Simulation summary

We ran HSE06 + spin-orbit coupling on hole carriers in scheelite-type VLuO$_4$ [I4$_1$/a, #88] and found that its Seebeck coefficient at room temperature and a carrier concentration of 1e+18 cm⁻³ is 726 μV/K, its Seebeck coefficient at room temperature and a carrier concentration of 1e+19 cm⁻³ is 528 μV/K, its Seebeck coefficient at room temperature and a carrier concentration of 1e+20 cm⁻³ is 332 μV/K and its Seebeck coefficient at room temperature and a carrier concentration of 1e+21 cm⁻³ is 158 μV/K.
We ran r²SCAN on LiNbO3-type ZnGeO$_3$ [R3c, #161] and found that its single-crystal elastic constant C11 is 426 GPa, its single-crystal elastic constant C12 is 179 GPa, its single-crystal elastic constant C13 is 127 GPa, its single-crystal elastic constant C33 is 341 GPa, its single-crystal elastic constant C44 is 103 GPa and its single-crystal elastic constant C14 is 7.0 GPa.